First-principles data

## scandium indium nitride Sc2InN (space group R-3m), +1% strain applied along the [0001] axis
r2SCAN meta-GGA results
mean transverse strain: -0.168 %

## Cd3ZnS3Te (space group P3m1), -2% uniaxial strain along [11-20]
r2SCAN meta-GGA results
mean transverse strain: 0.667 %

## CSi7 (space group P-4m2), +1.5% strain applied along the [110] axis
r2SCAN meta-GGA results
mean transverse strain: -0.374 %

## AgC2KN2 (space group R-3m), -2% strain applied along the [1-100] axis
DFT (PBEsol) results
mean transverse strain: 0.495 %

## ordered Mg0.5Zn0.5La2Ag (space group R-3m), +0.5% strain applied along the [0001] axis
r2SCAN meta-GGA results
mean transverse strain: -0.124 %

## hafnium niobium sulfide HfNbS4 (space group P-3m1), +2.4% strain applied along the [1-100] axis
r2SCAN+rVV10 results
mean transverse strain: -0.458 %

## YPd5Al4 intermetallic (space group P4/mmm), +1.5% strain applied along the [100] axis
r2SCAN meta-GGA results
remark: doubtful: the k-mesh, or the interpolation on it, may be too coarse
mean transverse strain: -0.517 %

## V2GaS4 (space group I41/amd), -2% uniaxial strain along [110]
DFT (PBEsol) results
mean transverse strain: 0.713 %

## wurtzite MgSe, -2.25% strain applied along the [1-100] axis
DFT (PBEsol) results
mean transverse strain: 0.824 %

## Mg4ZnHgAs4 (space group P3m1), -3% uniaxial strain along [0001]
HSE06 hybrid DFT results
mean transverse strain: 0.658 %

## chalcopyrite AgInSe2 (space group I-42d), +1.6% uniaxial strain along [001]
HSE06 hybrid DFT results
mean transverse strain: -0.672 %

## rubidium zinc tin telluride Rb2ZnSnTe4 (space group I-42m), -1.5% strain applied along the [001] axis
HSE06 hybrid DFT results
mean transverse strain: 0.253 %

## niobium telluride NbTe2 (space group P-6m2), -3% strain applied along the [1-100] axis
r2SCAN+D3(BJ) results
mean transverse strain: 0.787 %

## delafossite CuGaO2 (space group R-3m), -0.75% strain applied along the [11-20] axis
HSE06 hybrid DFT results
mean transverse strain: 0.168 %

## Sc2PtCu2 (space group I4/mmm), -1.6% uniaxial strain along [110]
r2SCAN meta-GGA results
mean transverse strain: 0.443 %

## scandium bismuth sulfide Sc4BiS3 (space group I4/mmm), +1% strain applied along the [110] axis
r2SCAN meta-GGA results
mean transverse strain: -0.296 %

## La2Fe2O3S2 (space group I4/mmm), -1.2% uniaxial strain along [110]
r2SCAN meta-GGA results
mean transverse strain: 0.415 %

## CdSiP2 (space group I-42d), -0.8% uniaxial strain along [110]
HSE06 hybrid DFT results
mean transverse strain: 0.236 %

## MnNi6Zn (space group P-6m2), -2.4% uniaxial strain along [1-100]
r2SCAN meta-GGA results
mean transverse strain: 0.761 %

## BaFeO8S2 (space group P-3m1), +0.75% strain applied along the [0001] axis
HSE06 hybrid DFT results
mean transverse strain: -0.170 %

## ScPdSn intermetallic (space group P-62m), +2% strain applied along the [0001] axis
r2SCAN meta-GGA results
mean transverse strain: -0.698 %

## 1T-TaS2 (space group P-3m1), +1% uniaxial strain along [11-20]
r2SCAN+D3(BJ) results
mean transverse strain: -0.196 %

## ordered Mg0.2Zn0.8Se0.4Te0.6 (space group R3m), +1% strain applied along the [11-20] axis
r2SCAN meta-GGA results
mean transverse strain: -0.286 %

## yttrium ruthenium tin germanide Y3RuSn3Ge2 (space group P-62m), -0.75% strain applied along the [1-100] axis
r2SCAN meta-GGA results
mean transverse strain: 0.602 %

## vanadium sulfide V5S4 (space group I4/m), +1% strain applied along the [001] axis
r2SCAN meta-GGA results
mean transverse strain: -0.196 %

## BaYCu2Ga2 intermetallic (space group P-3m1), -2.4% strain applied along the [1-100] axis
r2SCAN meta-GGA results
mean transverse strain: 0.715 %

## lanthanum fluoride LaF3 (space group P63/mmc), -1% strain applied along the [0001] axis
DFT (PBEsol) results
mean transverse strain: 0.203 %

## CrPt2Cd intermetallic (space group P4/mmm), +2.4% strain applied along the [110] axis
r2SCAN meta-GGA results
mean transverse strain: -0.777 %

## barium fluoride BaF2 (space group P4/nmm), -1% strain applied along the [110] axis
HSE06 hybrid DFT results
mean transverse strain: 0.344 %

## stannite CuInMn2Se4, -1% strain applied along the [110] axis
HSE06 hybrid DFT results
mean transverse strain: 0.319 %

## TiPtSe2Te2 (space group P3m1), +3% uniaxial strain along [1-100]
r2SCAN+D3(BJ) results
mean transverse strain: -1.341 %

## α-Zn3P2 (space group P42/nmc), +1.2% uniaxial strain along [001]
r2SCAN meta-GGA results
mean transverse strain: -0.352 %